Q: What does TASK on r2SCAN geometries give for In2O3 (Ia-3) with Cl on 4.17% of the O sites (1.9×10²¹ cm⁻³) (periodic array of neutral dopants, at the undoped r2SCAN lattice, no spin-orbit coupling) (remark: the same calculation in HSE06 missed its lab check)?
A: The Fermi level above the valence band edge is 4.217 eV, the rise of the absorption edge is 1.582 eV, the optical effective mass of the electrons is 0.465 m_e and the unscreened plasma energy is 2.38 eV.

Q: What does r2SCAN ΔSCF give for boron substituting for carbon neighboring a silicon-site vacancy in 4H-SiC (P63mc) (4H polytype, charge -3, on the Si site with 4 C at 1.88 to 1.89 Å and the C site with 4 Si at 1.88 to 1.90 Å, atom: C with 3 Si at 1.78 to 1.80 Å, 2.0 Å from the defect) (remark: such values missed their lab check)?
A: The core-level C 1s binding-energy shift (relative to the same site in the perfect crystal) is -2.88 eV, the core-level C 1s binding-energy shift (relative to the mean over C's sites in the perfect crystal) is -2.91 eV, the initial-state part of the C 1s shift (relative to the same site in the perfect crystal) is -2.55 eV and the final-state (screening) part of the C 1s shift (relative to the same site in the perfect crystal) is -0.33 eV.

Task: estimate the r2SCAN+rVV10 with HSE06 band edges + a hydrogenic model with r2SCAN's band mass result for carbon substituting for arsenic in InAs (in the growth that favours it most, with chemical potentials relative to the elements of 0 eV for C and -0.72 eV for As) (remark: not checked against measurements).
Answer: formation energy with Fermi level at valence band top (charge 0) 2.90 eV

Task: estimate the r2SCAN result for nickel on a lattice site in Ge (net spin 1 μB at charge -1 and 2 μB at charge -2) (remark: the spin is unsure; such barriers missed their lab check, and real ones can be far lower).
Answer: classical capture barrier from the configuration-coordinate curves (electron capture at charge -1) 0.01 eV and Marcus capture barrier (electron capture at charge -1) 0.01 eV

Task: estimate the r2SCAN result for interstitial H in amorphous InGaZnO4 of low density (5.24 g/cm³) (mean over O sites bonded to 3 In + 1 Zn) (remark: a learned potential made the glass; not checked against measurements).
Answer: energy relative to the average O site (charge +1) -0.05 eV

Q: What does r2SCAN+rVV10 give for a substrate-free HfO2 film with a thickness of 8 cation layers, cut parallel to the (101) plane of the polar Pca21 crystal (polar axis c, with 1 H2O taken up on each face per 36 Å² cell) (remark: not checked against measurements; it may have no barrier to the lower form; only metastable)?
A: The mean cation Bader charge in cation layer 1 (counted from the polarization's positive face) is 2.62 e, the mean cation Bader charge in cation layer 2 (counted from the polarization's positive face) is 2.65 e, the mean cation Bader charge in cation layer 3 (counted from the polarization's positive face) is 2.66 e, the mean cation Bader charge in cation layer 4 (counted from the polarization's positive face) is 2.66 e, the mean cation Bader charge in cation layer 5 (counted from the polarization's positive face) is 2.66 e and the mean cation Bader charge in cation layer 6 (counted from the polarization's positive face) is 2.67 e.

Task: estimate the harmonic transition-state theory on RPBE//rev-vdW-DF2 result for Al(CH3)F* dissociation to Al(CH3)* + F* on the CoAl(110) surface exposing both Al and Co.
Answer: log10 of the forward rate constant in s⁻¹ (200 °C) 6.3, log10 of the forward rate constant in s⁻¹ (300 °C) 7.5, log10 of the forward rate constant in s⁻¹ (400 °C) 8.3 and log10 of the backward rate constant in s⁻¹ (300 °C, per site at unit coverages) 12.2

Task: estimate the HSE06 on r2SCAN geometries result for an O atom (neighbours Zn at 1.96 Å (which has 3 O), In at 2.12 Å (5 O), Zn at 2.20 Å (4 O), In at 2.24 Å (6 O); 2.62 Å from the defect) at an O vacancy (charge +1; the missing O was bonded to 4 Zn; nearest metals Zn at 1.7 Å, Zn at 2.0 Å, Zn at 2.4 Å, Zn at 2.5 Å and Zn at 3.4 Å) in amorphous InZnO_x (In/Zn = 1/3) (remark: not checked against measurements; a learned potential made the glass; this form is never the stable one in HSE06).
Answer: isotropic ¹⁷O hyperfine coupling -57.9 MHz, principal ¹⁷O hyperfine value (smallest in size) -51.1 MHz, principal ¹⁷O hyperfine value (middle in size) -51.7 MHz and principal ¹⁷O hyperfine value (largest in size) -70.9 MHz

Task: estimate the r2SCAN on HSE06 geometries result for an arsenic interstitial defect in Si (charge 0, spin 1/2, about Cs symmetry, nucleus: As with 3 Si at 2.27 to 2.71 Å, part of the defect and with the most spin).
Answer: quadrupole coupling eQVzz/h of ⁷⁵As 110 MHz and net spin on the atom (in its Voronoi cell) 0.403 electrons

Task: estimate the BEEF-vdW on rescaled rev-vdW-DF2 geometries result for Cl-doped stepped Ir(211) (one dopant atom on the Ir site 2.2 Å below the surface) (Cl relaxes off the site) (remark: the same calculation in rev-vdW-DF2 missed its lab check on pure metals; metastable, as the impurity lies over 1 eV lower away from the site).
Answer: substitution energy (Cl taken from gaseous HCl minus ½ H2, Ir returned to solid Ir) 4.57 eV and segregation energy (from the like site 4.6 Å deep, negative if this site is favored) -0.46 eV

Q: What does harmonic transition-state theory on RPBE//rev-vdW-DF2 give for the dissociation of adsorbed CHCHCHC(CH)CHC into adsorbed CCHCHC(CH)CHC and H on Ru(0001)?
A: The log10 of the forward rate constant in s⁻¹ (200 °C) is 11.4, the log10 of the forward rate constant in s⁻¹ (300 °C) is 11.8, the log10 of the forward rate constant in s⁻¹ (400 °C) is 12.0 and the log10 of the backward rate constant in s⁻¹ (300 °C, per site at unit coverages) is 8.1.

Task: estimate the ωB97M-V//ωB97X-D3(BJ) result for the gas-phase dissociative electron attachment e⁻ + W(vinyl)Cl5 → WCl5⁻ + C2H3 (remark: not checked against measurements; far from the other functionals).
Answer: thermochemical threshold energy at 0 K -2.35 eV

Q: What does r2SCAN give for H interstitial in amorphous In-Ga-Zn-O (In:Ga:Zn = 2:1:1) (charge -1, with H bonded to In at 1.74 Å, and 2.37 Å from the nearest O) (remark: a learned potential made the glass; this method's wavenumbers just missed their lab check)?
A: The highest harmonic wavenumber of H is 1732 cm-1 and the Bader charge of H is -0.36 e.

Task: estimate the PBEsol ΔSCF on r2SCAN geometries result for a native nitrogen interstitial neighboring a native nitrogen interstitial in GaN (charge +2, atom: Ga with 5 N at 1.85 to 2.39 Å and 2 Ga at 2.68 Å, 1.9 Å from the defect) (remark: such values missed their lab check, which had only other elements).
Answer: core-level Ga 2p binding-energy shift (relative to the perfect crystal) 1.29 eV

Task: estimate the r2SCAN-D4/SMD//B3LYP-D4 result for peracetic acid (PAA) oxidation of the Si–Si bond of the Si model cluster SiH2(OH)–SiH2F in aqueous solution (3 further explicit waters, etchant at 1 mol/L, multistep oxidation) (remark: this method missed its lab check; in ωB97M-V/SMD it lies below a neighboring minimum, so is no barrier from that side).
Answer: Gibbs energy of the first transition state relative to the separated reactants (Si-O forms and H transfer, 25 °C) 15.0 kJ/mol

Task: estimate the harmonic transition-state theory on rev-vdW-DF2 result for splitting of SiCl3CH3* into co-products CH3* and SiCl3* on the (111) face of nickel (remark: this method missed its lab check on barriers; the path may rise further; only an estimate, as no saddle converged; further bonds break past the saddle).
Answer: log10 of the forward rate constant in s⁻¹ (200 °C) 8.3, log10 of the forward rate constant in s⁻¹ (300 °C) 8.9, log10 of the forward rate constant in s⁻¹ (400 °C) 9.3, log10 of the backward rate constant in s⁻¹ (300 °C, per site at unit coverages) 2.6 and log10 of the reaction probability per collision from the gas (300 °C) -3.2